DFT results

Q: What does HSE06@PBE give for a sheet of HfZr2S6?
A: The ionisation energy is 6.9 eV.